clean monoclinic HfO₂(001) surface, surface Hf atom (bonded to 6 O, and to Cl of the adsorbate; 1.1 Å below the adsorbate-free surface's top heavy atom; one of 2 alike) beside intact adsorbed Si2Cl6, coverage 0.95 per nm² by r2SCAN on r2SCAN+rVV10 geometries (remark: the surface is metastable, as it has a lower form; at best metastable, as a reacted form is lower) -> Bader charge of Hf (ground state) 2.61 e, Bader charge of Hf (with the core hole, counting its charge) 2.74 e, range of the initial-state Hf 4f7/2 shifts over the like atoms (highest less lowest) 0.16 eV